Simulation summary

1. bare Mo(110) vs. a-SiO2 (4.1 OH/nm²), initial uptake of AlCl3 with no inhibitor, precursor pressure of 10 Pa: transition-state theory on optB88-vdW//r²SCAN+rVV10 (no better than guessing on published processes) (remark: r2SCAN+rVV10 missed its lab check on sticking probabilities; first steps on ideal surfaces, not a film's selectivity; one patch of a glass that a learned potential made; the reference surface relaxed to a lower form; the slab has a lower form; this approach missed its lab check on selectivity; uptake on Mo(110) may be too high; uptake on SiO2 may be too high) log10 of the uptake rate on Mo(110) over that on SiO2 (150 °C) 0.0, log10 of the uptake rate on Mo(110) over that on SiO2 (250 °C) 0.0, log10 of the uptake rate on Mo(110) over that on SiO2 (350 °C) 0.0